Computed values

Q: What does r²SCAN give for CoU2S5 in C2/c, No. 15?
A: The root-mean-square displacement of Co along one axis at 298 K is 0.112 Å, the root-mean-square displacement of U along one axis at 298 K is 0.086 Å and the root-mean-square displacement of S along one axis at 298 K is 0.093 Å.